Simulation summary

When wurtzite GaN with Zn on 4.17% of the cation sites and Sn on 4.17% of the cation sites (stress-free, one quasi-random Ga44Zn2Sn2N48 cell, lowest unconstrained path found for polarization reversal in 48 formula units) is calculated with DFT (r2SCAN) (remark: not checked against measurements), the polarization reversal barrier is 109.0 meV per formula unit.